DFT results

According to HSE06+BSE, BaCa2MgSi2O8 (space group P-3m1) has a refractive index at 589 nm with excitons of 1.873.
According to MACE-MPA-0 (machine-learned potential), SnCuNiPd (space group Pmmm) (+2.4% [001]/[010] shear strain) has a lowest optical phonon at the zone centre (negative if imaginary) of 99.52 cm⁻¹.
According to RS-DDH, perovskite SnSrO3 (space group Pnma) has a theoretical band gap of 4.39 eV. In the lab, it shows a band gap of 4.0 eV (approximate value).
According to DFT (PBEsol), Ce2CuRuSi2 (space group P-4m2) (-0.75% biaxial strain in the (001) plane) (remark: doubtful) has a density of states within about 0.2 eV of the Fermi level of 2.288 states/eV per atom.
According to r2SCAN meta-GGA, CaCoIn (space group Pnma) has a longest distance from Ca to its first shell of neighbours of 3.295 Å.
According to r2SCAN meta-GGA, ZrVCu2Pb4 (space group P4mm) has a formation energy of 0.12 eV per atom.
At the r2SCAN meta-GGA level, Sn2Sr3GeF18 (space group R32) shows a formation energy of -3.31 eV per atom.
At the r2SCAN meta-GGA level, Al6Pt5 (space group Immm) (using the Ni5Al6 cell parameters) shows a mean distance to the nearest neighbour of 2.427 Å and a mean distance from the Pt site to its first shell of neighbours of 2.616 Å.